DFT results

DFT-PBE run on CuNiIr2 (space group P-6m2, hexagonal) finished: D_calc = 15.79 g/cc, average nearest-neighbour interatomic distance = 2.611 Å, unit-cell edge length a = 2.690 Å, length of lattice vector c = 8.504 Å, average Ir-site bond length (12 nearest neighbors) = 2.661 Å
DFT (LDA) run on LiMgPtSn (space group F-43m) finished: C44 = 78.70 GPa, ν_H = 0.299, longitudinal wave velocity of the polycrystalline aggregate = 4.367 km s⁻¹, v_t (polycrystal) = 2.337 km s⁻¹, elastic Debye temperature θ_D = 306.8 K